First-principles data

According to HSE, Re on In's site in InAl3P4 (P-43m) (an ordered alloy) has a lowest stable charge of -1 e.